DFT results

compound	space group	system	theory	remark	WF [eV]
MgNi5	-	(010) film, about 11 Å thick, with Pd for the outermost Ni	mBEEF	doubtful	4.85
YScAgCu	P4mm, tetragonal	(110) face, 11.9 Å film	HSEsol	-	3.41